First-principles data

According to rev-vdW-DF2, Co(CO)(NO)(ads) → Co(NO)(ads) + CO(ads) on mixed-terminated (Co/Si) CoSi₂(110) (remark: this method missed its lab check; the surface itself rearranges; the saddle is mainly another motion than the bond's breaking) has an intrinsic activation energy of the surface step, from the adsorbed reactant of 0.12 eV.